Calculated properties

Within r2SCAN fit to orders, mean field, YMnAsO (P4/nmm, no. 129) (transition: Néel) is found to have a MFA antiferromagnetic transition temperature T_N by energy-mapping analysis of 1556 K.
tetragonal PdF$_{2}$ (transition: Néel) was studied in r2SCAN fit to orders, where its MFA antiferromagnetic transition temperature T_N by energy-mapping analysis equals 419 K, its θ$_{CW}$ (fit to energies of magnetic configurations) equals -589 K, its width of the magnon spectrum from mapping the energies of magnetic orders onto a spin model equals 125 meV and its spin-wave velocity v$_{sw}$ from exchange constants fitted to different magnetic orders equals 45.6 km s⁻¹.